Computed values

[r2SCAN] tetragonal Sc3Au2 (P4/mbm, no. 127): L* = 78, CIE a* = 2, color parameter b* = 17, chroma in the CIE L*a*b* colour space = 17